DFT results

gamma-TiAl (P4/mmm, no. 123), (100) in-plane biaxial strain of +1.2% / MEAM (force field) / lowest zone-center optical phonon frequency (negative if imaginary) 223.9 cm-1